Computed values

crystal	space group	system	theory	V magnetic moment at the saddle point [Bohr magnetons]
Ti2N	P42/mnm	V migration by the vacancy mechanism, on Ti's site, paired with a vacancy of Ti	RPBE on r2SCAN geometries	1.04